First-principles data

wurtzite ZnO (P6<sub>3</sub>mc), nearest-neighbor Ag<sub>Zn</sub>–V<sub>Zn</sub> pair, total spin moment of 1 μB in the -2 charge state and 0 μB in the -3 charge state by HISS + one-dimensional multiphonon theory with HSE06 coupling (remark: the pair isn't bound at some charges; an unsure charge correction; from an extrapolated curve; other routes probably dominate; depends on where the coupling is taken; such values missed their lab check badly, and real capture can be far faster) -> σ<sub>p</sub> (direct multiphonon, 300 K, q = -3) 3.3e-21 cm²
inward diffusion of O at the Ru(10-10) surface, the most weakly bound atom of an adsorbed layer of 10.1 O atoms/nm² (7 per cell), with the others left on the surface, from its most stable site up to 2.15 Å deep to that 2.15 to 4.3 Å deep by rev-vdW-DF2 (remark: not checked against measurements; the saddle leads to a state with another adatom moved) -> zero-point-exclusive overall barrier height 2.03 eV, change in the energy barrier on including zero-point energy -0.03 eV, rate prefactor ν at 300 °C 9.2e+12 s⁻¹
O-site C with added H close to the a-Al<sub>2</sub>O<sub>3</sub>/a-InGa<sub>3</sub>Zn<sub>2</sub>O<sub>8</sub> interface, z = 1.8 Å into amorphous InGa<sub>3</sub>Zn<sub>2</sub>O<sub>8</sub>, with z = 0 at interface 1 by r2SCAN (remark: one site in one model; one charge is only metastable; the glass itself may hold the carrier; includes a wider rearrangement of the stack; the same calculation in HSE06 missed its lab check) -> E<sub>t</sub> − E<sub>v</sub> (0/-1), a-InGa<sub>3</sub>Zn<sub>2</sub>O<sub>8</sub> 1.73 eV
initially bare α-Al2O3(1-102), after adsorbing 12.3 HF per nm², reaction HF(g) → HF(surface, split or whole), 1.22 nm² cell by r2SCAN+rVV10 (remark: not checked against measurements; a rebuilt layer, which a real surface needn't reach) -> mean ΔE<sub>rxn</sub> from zero up to this coverage -1.79 eV, interval-averaged reaction energy (coverage from 8.2/nm² to the current coverage) -0.88 eV
unpassivated (010) face of β-Ga<sub>2</sub>O<sub>3</sub>, ordered monolayer of the carboxylic acid C5H10O2 (R-COOH → RCOO* + H*, R = butyl, H* on a surface anion), 4.37 × 10¹⁴ molecules/cm², 3 per cell by rev-vdW-DF2 (remark: not checked against measurements; the uncoated surface has a lower, rebuilt form) -> grafting energy per molecule from the vapour onto the ungrafted surface (favourable when negative) -2.61 eV, areal reaction energy ΔE/A (uncoated surface and gas as reference, ΔE < 0 favorable) -11.4 eV/nm²
antipolar orthorhombic (Pbca) HfO<sub>2</sub> co-doped with 12.5 cat.% Al and 6.25 cat.% Mo, zero external stress, random alloy modelled by one Hf<sub>26</sub>Al<sub>4</sub>Mo<sub>2</sub>O<sub>64</sub> SQS by r2SCAN+rVV10 -> effective coordination number of O 3.2, average bond distance of O to its bonded neighbors 2.083 Å
ligand redistribution NbF<sub>5</sub>(g) + GeH<sub>4</sub>(g) → NbHF<sub>4</sub>(g) + GeH<sub>3</sub>F(g) by transition-state theory with Eckart tunneling on PBE0-D3(BJ)//ωB97X-D3(BJ) (remark: not checked against measurements) -> log₁₀[k<sub>∞</sub>(100 °C)/(cm³ molec⁻¹ s⁻¹)] -27.5, log₁₀[k<sub>∞</sub>(200 °C)/(cm³ molec⁻¹ s⁻¹)] -24.4, log₁₀[k<sub>∞</sub>(300 °C)/(cm³ molec⁻¹ s⁻¹)] -22.3, log₁₀[k<sub>∞</sub>(400 °C)/(cm³ molec⁻¹ s⁻¹)] -20.8
ZrO<sub>2</sub>:Zn (Pca2₁, 3.12% cation-site substitution, 1.56% of O sites vacant for charge balance), (001) thin film, in-plane biaxial strain 0%, one Zr<sub>31</sub>ZnO<sub>63</sub> quasirandom supercell, homogeneous ferroelectric switching with the path passing through the tetragonal polymorph by r2SCAN+rVV10 (remark: not checked against measurements) -> energy barrier for polarization reversal 30.5 meV per formula unit, energy of the switched state relative to the initial state, with the dopant sites unchanged 7.7 meV per formula unit, ½ΔP on switching, c-axis component 49.1 μC/cm2
bare RuAl(110), O atom (bonded to C; O-C 1.15 Å; one of 2 alike) of intact adsorbed dicobalt hexacarbonyl tert-butylacetylene, coverage 1.00 per nm² by r2SCAN on r2SCAN+rVV10 geometries (remark: partly dissociated, with a bond stretched by over 18%; at best metastable, as a reacted form is lower) -> ground-state Bader charge of O -1.15 e, highest minus lowest initial-state O 1s core-level shift (CLS) among like atoms 0.42 eV
amorphous multicomponent oxide with In, Ga and Zn cations in a mole ratio of 1:4:1, In atom (bonded to 6 O; 3.61 Å from the defect) at an O vacancy with one H 3.1 Å away (charge -1; as H on metal; the missing O was bonded to 3 Ga; the metals nearest to the vacant site are Ga at 1.6 Å, Ga at 2.3 Å, Ga at 2.6 Å, Ga at 3.0 Å and Zn at 3.2 Å) by LAK on r2SCAN geometries (remark: such values missed their lab check, which had only other elements; a learned potential made the glass; it may ionize in a larger cell; metals trap two of the electrons, and in HSE06 such forms are almost never as stable as charge +1; includes a lasting rearrangement of the glass; the sign means little, as η is near 1) -> quadrupole coupling constant C_Q of ¹¹⁵In -133 MHz
In vacancy with 3 added H atoms near the amorphous HfO<sub>2</sub>/amorphous In<sub>2</sub>O<sub>3</sub> interface, z = 3.0 Å into amorphous In<sub>2</sub>O<sub>3</sub>, with z = 0 at interface 1 by HSE06 (remark: one site in one model; this method missed its lab check) -> isotropic hyperfine coupling constant A<sub>iso</sub> of the 17O nucleus with the most spin density, charge state +1 -35.4 MHz
the reaction Rh(acac)(cod)* → Rh(cyclo[CH2CH2CHCHCH2CHCHCH])(acac)* + H* on Rh(111) precovered with 5.7 CO per nm², 1.57 nm² cell, acac: acetylacetonate, cod: 1,5-cyclooctadiene by RPBE//rev-vdW-DF2 -> ΔΔE_TS (covered − clean, each vs. gas phase) 0.78 eV
ordered Hf<sub>0.5</sub>Zr<sub>0.5</sub>O<sub>2</sub> (Pc), nearest-neighbor F<sub>O</sub>–La<sub>Hf</sub> pair, polar orthorhombic phase, Hf and Zr in alternate (001) planes, charge -1, spin 1/2, on the O site with 1 Hf and 2 Zr at a mean 2.11 Å, about C1 symmetry, nucleus: Zr with 6 O at 2.10 to 2.40 Å and 1 F at 2.16 Å, with the most spin by r2SCAN on HSE06 geometries (remark: not checked against measurements) -> ⁹¹Zr quadrupole coupling constant C<sub>Q</sub> 23.1 MHz
H-terminated Ge(100)-(2×1) (one H per dimer atom), O atom (in HO3; bonded to O, and to Ge of the surface) of reacted O3 (turned into HO3 (with H from the slab, on Ge)), surface coverage 0.78 nm⁻² by r2SCAN ΔSCF on r2SCAN+rVV10 geometries (remark: other products may be lower; less sure, as electrons probably drifted into a level that the hole pulls down) -> O 1s BE (vs. E<sub>vac</sub> of the adsorbate-free surface, one-point calibration to experiment) 536.51 eV
amorphous Ga-Zn oxide (Ga:Zn = 1:2), O atom (bonded to 2 Ga and 2 Zn; 3.00 Å from the defect) at an O vacancy holding one H (charge +1; as H on metal; the missing O was bonded to 4 Zn; nearest metals Zn at 1.7 Å, Zn at 1.9 Å, Zn at 2.1 Å, Zn at 2.4 Å and Zn at 3.4 Å) by r2SCAN (remark: not checked against measurements; a learned potential made the glass; without the cell's charged background, about 0.2 eV higher per unit of positive charge; with the core hole its sign may differ) -> O 1s BE shift (initial state only) vs. mean O BE of the defect-free film 0.16 eV, initial-state oxygen 1s core-electron binding energy minus that of the same atom without the defect -0.04 eV
adsorbate-free AlAs(001)-c(4×4)β, reaction HCl(g) → Cl* + H* (dissociative adsorption) at the two atoms of one dimer (bare As and bare As), middle dimer in the block, 1.28 nm² in-plane cell by rev-vdW-DF2//r2SCAN+rVV10 (remark: r2SCAN+rVV10 missed its lab check on barriers) -> activation energy from the adsorbed state 0.80 eV, ΔE<sub>TS</sub> (vs. separated reactants) 0.62 eV, reverse barrier 0.17 eV, overall activation energy (maximum energy increase from any state to any later state) 0.80 eV
isolated GaN(110) slab of 10 cation planes built from the B1 (Fm-3m) phase, (2×2) cell, 5 H<sub>2</sub>O(ads)/50 Å² on each side by one-shot HSE06 on r2SCAN+rVV10 orbitals and geometries (remark: the same calculation in r2SCAN+rVV10 missed its lab check) -> surface formation energy (mean of both faces, relative to the crystal and free H2O at 0 K) -2.2 J/m2
H loss from SiHCl<sub>3</sub>* to form SiCl<sub>3</sub>* and H* on the Si-terminated (112) facet of tetragonal-phase WSi<sub>2</sub> already carrying 14.5 Si adatoms per nm², A = 1.24 nm² by harmonic transition-state theory on RPBE//rev-vdW-DF2 (remark: the surface itself rearranges; the search may have missed a lower arrangement of the layer) -> log10 k<sub>b</sub> (s⁻¹ per site, unit coverages) at 300 °C -4.8
(V_N + H) near the interface of GaN(1-100) with overlying SiO<sub>2</sub>, z = 0.5 Å into GaN, with z = 0 at interface 1 by r2SCAN (remark: one site in one model; the passivant doesn't stay bonded at the defect; includes a wider rearrangement of the stack; its depth differs with its charge; the same calculation in HSE06 missed its lab check) -> thermodynamic charge-state transition energy (+4/+2) from the valence band top of GaN 0.33 eV
YAG (Y3Al5O12) (Ia-3d), Sr on Y's site by DD-RSH-CAM (remark: a charge may not be stable; the carriers may be the host's own; the host's gap may be too wide; this method missed its lab check) -> transition level ε(+1/0) measured from the VBM 2.05 eV, transition level ε(+1/0) measured down from the CBM 6.03 eV
Zn at an W site in a-Ru<sub>46</sub>W<sub>28</sub>N<sub>26</sub>, average over sites by RPBE on r2SCAN geometries (remark: not checked against measurements; a learned potential made the glass; only 1 site gave a value; sites were chosen for an easy hop of the host's atom) -> vacancy binding energy, E<sub>b</sub>, with a neighbouring W vacancy (positive if attractive) -0.74 eV, activation energy of the vacancy hop relative to that of W itself (difference in barriers minus vacancy binding) -0.15 eV
Al (Fm-3m), substitutional-interstitial Mo-N pair (Mo on the Al site), supercell with 108 lattice sites by PBEsol on rescaled r2SCAN geometries (remark: not checked against measurements; the interaction reaches far, so further shells and periodic images may matter; may not be converged with the k-mesh) -> binding energy of the lowest-energy configuration found (positive = attractive) 0.106 eV
amorphous multicomponent oxide with In, Ga and Zn cations in a mole ratio of 2:1:2, O atom (bonded to 2 In and 1 Zn; to 2 In and 2 Zn without the defect; 3.80 Å from the defect) at interstitial H (charge +1; as a hydroxyl; nearest metals Zn at 2.5 Å, Zn at 2.6 Å, In at 2.8 Å, In at 2.8 Å and In at 3.2 Å) by HSE06 on r2SCAN geometries (remark: such values missed their lab check; a learned potential made the glass; includes a lasting rearrangement of the glass; the sign means little, as η is near 1) -> ¹⁷O C_Q 3.39 MHz
Hf<sub>0.25</sub>Zr<sub>0.75</sub>O<sub>2</sub>, tetragonal, S.G. P42/nmc, 3.12% of cation sites occupied by Ti, zero external stress, random alloy modelled by one Zr<sub>24</sub>Hf<sub>7</sub>TiO<sub>64</sub> SQS by r2SCAN+rVV10 (remark: not checked against measurements) -> Hill bulk modulus, B<sub>H</sub> 194 GPa, G<sub>VRH</sub> 66 GPa